Calculated properties

Crystal  Symmetry  Case  Method  Result
ordered MgSe0.5Te0.5  P3m1, No. 156  (0001)-plane biaxial strain: -1.5%, cell clamped out of plane  r²SCAN  theoretical smallest direct gap 2.427 eV
AlInSrGe2  P3m1, No. 156  -  r²SCAN  density of states within about 0.2 eV of the Fermi level 0.073 states/eV per atom